Calculated properties

crystal; symmetry; theory; result
Cu2 P2 Pu1; P-3m1; r2SCAN meta-GGA; ΔEf -0.76 eV per atom
Al1 Co1 Rh1 Zr1; F-43m; r2SCAN meta-GGA; "average atomic basin volume of zirconium from Bader analysis 12.5 Å^3; average atomic basin volume of cobalt from Bader analysis 15.9 Å^3; average atomic basin volume of rhodium from Bader analysis 22.8 Å^3; average atomic basin volume of aluminum from Bader analysis 8.6 Å^3"
Ce1 S1 Te1 Tl1; R3m; r2SCAN+rVV10; electron effective mass 17.00 m_e
As1 Pd14 Zn1; Amm2; r2SCAN meta-GGA; "average atomic basin volume of palladium from Bader analysis 15.2 Å^3; average atomic basin volume of zinc from Bader analysis 10.8 Å^3; average atomic basin volume of arsenic from Bader analysis 14.3 Å^3"
Ag1 Cu2 Sc1; Fm-3m; r2SCAN meta-GGA; B0 113 GPa
Nb4Mo2C3As3; C2/c; r2SCAN meta-GGA; "niobium 4d occupation number per atom 4.1; mean energy of the filled niobium 4d states measured from the Fermi level -3.85 eV; molybdenum 4d occupation number per atom 5.1; mean energy of the filled molybdenum 4d states measured from the Fermi level -3.65 eV; carbon 2p occupation number per atom 3.2; mean energy of the filled carbon 2p states measured from the Fermi level -5.00 eV"
LaCuPI; R-3m; r2SCAN+rVV10; energy spacing of the two uppermost valence bands 0.00 eV
Pd5 Te1 Y1; P4/mmm; r2SCAN meta-GGA; "shear modulus 35.1 GPa; E 96.5 GPa; negative ratio of transverse to axial strain 0.37; mass per unit volume 9.69 g/cm^3; bulk modulus 128 GPa; universal anisotropy factor AU 1.2"
Cl1 F6 Na2; P2_1/c; r2SCAN meta-GGA; "unsigned quadrupole coupling constant (QCC) of Cl 101 MHz; highest pure quadrupole resonance frequency of chlorine 50.3 MHz"
Co8 Rh1 Se8; Fm-3m; HSE06 hybrid DFT; computed bandgap 0.00 eV
Au1 Ba4; I4_1/amd; r2SCAN meta-GGA; computed fundamental gap including spin–orbit effects 0.00 eV
Al1 Bi1 Ge1 O5; Pbam; r2SCAN meta-GGA; "electric field gradient (EFG) Vzz at bismuth nuclei 17.1 ×10²¹ V/m²; Bi quadrupolar asymmetry parameter ηQ 0.42; unsigned quadrupole coupling constant (QCC) of Bi 174 MHz; highest pure quadrupole resonance frequency of bismuth 28.6 MHz; electric field gradient (EFG) Vzz at aluminum nuclei -0.74 ×10²¹ V/m²; Al quadrupolar asymmetry parameter ηQ 0.70"